Calculated properties

Crystal; Symmetry; Case; Functional; Theoretical Eg [eV]
Hf1 Mn2 P2; I4/mmm; (100)-oriented surface, d_slab = 5.7 Å; hybrid DFT (HSE06); 0.00
Cd1 H1 K2 Sb1; P2₁/m; (010)-oriented surface, d_slab = 4.8 Å; hybrid DFT (HSE06); 2.02
Ga1 In1 Te3; P2₁/c; -; hybrid DFT (HSE06); 1.38
Co1 Ti4 Zn3; P4/mmm; (110)-oriented surface, d_slab = 10.7 Å; HSEsol; 0.00
Mg2AgAlS4; I-42m; (100) surface, 14.2 Å film; HSE12s; 2.53
La4 O2 Sn3 Sr2; I4/mmm; (101)-oriented surface, d_slab = 9.7 Å; hybrid DFT (HSE06); 0.29
ScAlO3; P21/m; -; hybrid DFT (HSE06); 6.80
Al5 Pd2 Zr1; I4/mmm; (100)-oriented surface, d_slab = 4.1 Å; DFT (PBEsol); 0.00